Formula, Symmetry, Case, Method, Remark, Hole mass (harmonic mean over directions) [m_e]
ordered Zr0.25Ti0.75O2, "Cm, monoclinic", under an applied pressure of 5 GPa, DFT (PBEsol), doubtful, 3.247